Calculated properties

CO2 adsorbed on Rh(211) precovered with 5.6 CO per nm², 1.07 nm² cell; rev-vdW-DF2; longest oxygen-carbon bond length in the adsorbate: 1.18 Å
cubic Sc2O3 [Ia-3], Al on Sc's site, on the Sc site with 6 O neighbours at a mean 2.12 Å, net spin 1 μB at charge +1 and 0 μB at charge 0, in a metastable form at charge +1; DD-r2SCAN + one-dimensional multiphonon theory with HSE06 coupling (remark: from an extrapolated curve; near or past the s-wave limit, so it only shows fast capture; such values missed their lab check badly, and real capture can be far faster); direct MPE hole capture cross section at 300 K (initial charge 0): 1.8e-14 cm²